Simulation summary

rev-vdW-DF2 run on trigonal Hf₂Pt₂S₃Se₅ (No. 156), external pressure of 2 GPa finished: atomic volume = 21.1 Å3/atom